DFT results

GaSb (P4/mmm) (at the lattice parameters of AlSb) was studied in PBE, where its DOS near EF (about ±0.2 eV) equals 0.516 states/eV per atom and its average Fermi velocity equals 13.10 10⁵ m/s.

Al3B5N8 (Pmm2) was studied in HSE06@PBE, where its computed Eg^dir equals 4.302 eV.

Within PBEsol, HgCdSeTe (Pmm2) (under biaxial strain of -4.5% in the (010) plane) is found to have a volume of 30.0 Å^3/atom.

ScBiMn2O6 (R3) was studied in PBE+U, where its formation enthalpy equals -2.35 eV/atom.

BiCoO2S (P4mm) was studied in r2SCAN+rVV10 (remark: doubtful), where its computed bandgap energy equals 0.00 eV.

ordered CdS0.5Se0.5 (P3m1) was studied in PBE, where its formation enthalpy equals -0.62 eV/atom.

Within PET-OMAD-S (machine-learned potential), GeSb2Se4 (R-3m) (remark: doubtful: it includes the strain energy of another functional's geometry) is found to have a total-energy difference E − E_I-4m2 of 91.22 meV atom⁻¹.

Within PBEsol, TaWTiN3 (P-6) is found to have a density of 11.87 g cm⁻³, a nearest-neighbor distance averaged over all atoms of 2.050 angstrom, a lattice parameter a of 5.101 angstrom, a cell length c of 2.823 angstrom and an avg. NN distance at the Ti site (6 neighbors) of 2.113 angstrom.

Within PET-OMAD-S (machine-learned potential), TaSi4C5 (R3m) is found to have a volume of 11.1 Å^3/atom.

WMoS3Se (P3m1) was studied in r2SCAN+D3(BJ), where its orientationally averaged effective hole mass (harmonic average) equals 0.734 m_0.

YScO3 (P63/mmc) (+1.6% uniaxial strain along [1-100]) was studied in PBEsol (remark: doubtful), where its orientationally averaged effective hole mass (harmonic average) equals 1.363 m_0.

Within HSE06@PBE, B2CSe (P3m1) is found to have a computed bandgap energy of 1.42 eV.